[B2GP-PLYP-D3(BJ)//ωB97X-D3(BJ)] reaction Zr(OH)3(g) + e⁻ → Zr(OH)2⁺(g) + OH(g) + 2e⁻ (remark: not checked against measurements): E_th (thermochemical, 0 K) = 11.87 eV
[transition-state theory on rev-vdW-DF2//r2SCAN+rVV10] AlN(0001) with θ(NH2) = 0.75 and θ(NH3) = 0.25 per top-layer Al atom, 3-hexyne adsorbed, in-plane cell area 1.00 nm² (remark: not checked against measurements; the polar slab has an unscreened field): log10 k_des (k_des in s⁻¹) for desorption of the intact molecule at 150 °C = 12.4
[DFT (PBEsol)] wurtzite GaN alloyed with Li and Si at 8.33% and 16.7% of the cation sites, respectively, cell and ions relaxed to zero stress, single Ga36Si8Li4N48 SQS cell (remark: the same calculation in r2SCAN+rVV10 missed its lab check): ε_∞ perpendicular to c = 5.56, ε_∞ parallel to c = 5.72
[rev-vdW-DF2] bare monoclinic HfO2 (-111) slab, band of the C-H stretch of CH3 bonded to N (the highest in wavenumber of 3 such; one mode per cell) at the reacting site after the step SiMe3(NMe2) → SiMe3* + NMe2*, 1.3 nm² per periodic cell (remark: the product may have lower forms): mean length of the bonds involved in the stretch = 1.094 angstrom
[HSE06-D3//r2SCAN+rVV10] H2S adsorbed on α-quartz SiO2(0001) with 9.7 geminal silanols per nm², coverage 0.70 per nm², intact (remark: the same calculation in r2SCAN+rVV10 missed its lab check): energy of adsorption, negative when adsorption is favorable = -0.26 eV
[HSE06 hybrid DFT] wurtzite Al0.67Sc0.33N with Hf on 6.25% of the cation sites and compensating vacancies on 2.08% of the cation sites, stress-free, one quasi-random Al28Sc16Hf3N48 cell, single domain (remark: the same calculation in r2SCAN+rVV10 missed its lab check): piezo coefficient d33 = 28.0 pm/V, piezo coefficient d31 = -9.8 pm/V, piezo coefficient d15 = -1.8 pm/V, substrate-clamped piezoelectric response d33,f along c = 14.43 pm/V
[PBE0-D3(BJ)//ωB97X-D3(BJ)] Co(CO)2⁺ formation from gas-phase CoH(CO)2 (e⁻ + CoH(CO)2 → Co(CO)2⁺ + H + 2e⁻) (remark: not checked against measurements): E_th (thermochemical, 0 K) = 9.01 eV
[LC-ωPBE-D3(BJ)/SMD//B3LYP-D4] the aqueous cleavage of the Si-O bond of Si(NH2)(OH)2-OSiH3 (a cluster model of silicon oxynitride) by acid hydrolysis with H3O⁺, 3 further explicit waters, etchant at 1 mol/L, associative path (remark: this method missed its lab check; the change with temperature is unreliable; probably overstates the barrier, as another protonated group would leave first): log10 of the reaction rate per bond in 1/s from the Eyring equation at 80 °C with 1 M etchant = 7.4, log10 of the reaction rate per bond in 1/s from the Eyring equation at 160 °C with 1 M etchant = 6.5
[r2SCAN+rVV10] hexafluoroacetylacetone (enol) adsorbed on bare α-MoO3(010), 0.77 intact molecules per nm²: adsorbate net charge from Bader analysis = 0.00 e, adsorption-induced vacuum level shift = -0.07 eV
[RPBE on r2SCAN+rVV10 geometries] one Bi atom on suspended single-layer 1H-MoTe2 with two vertically aligned Te vacancies, one per face (remark: the same calculation in r2SCAN+rVV10 missed its lab check): E_b at the lowest-energy site, relative to the free atom (positive = bound) = 1.94 eV, ΔE_TS for atom permeation, referenced to the gas-phase atom = -1.09 eV, energy change from an adatom on the pristine sheet to the most stable site = -1.93 eV, transition-state energy of through-layer migration, adatom on the pristine layer as reference = -1.09 eV
[r2SCAN with HSE06 band edges] periclase (MgO), H interstitial (H_i) (remark: such peaks were too low in GaN): emission peak energy for radiative hole capture in charge state -1 = 2.44 eV
[ωB97M-V//ωB97X-D3(BJ)] the gas-phase dissociation SiF3(hfac)⁺ (rearranged) → SiF2(hfac) + F⁺, hfac: hexafluoroacetylacetonato (remark: not checked against measurements): dissociation energy at 0 K = 11.43 eV